Calculated properties

a-GeS2, reaction S-S + NH3 → S-NH2 + H-S of one molecule with one S-S bond, at one 2.05 Å bond picked for a low transition state and for a low product, with the attacked S bonded to 1 S and 1 Ge, and the leaving S to 1 S and 1 Ge at an angle of 104° to the bond, in the product
functional: r2SCAN+rVV10
remark: a learned potential made the glass; other bonds change too
net atomic charge on the attacked S (Bader): 0.04 e
AIM charge on the departing sulfur atom: -0.31 e
Bader charge of the molecule-derived N: -1.24 e
Bader charge q(H) of the transferred atom: 0.00 e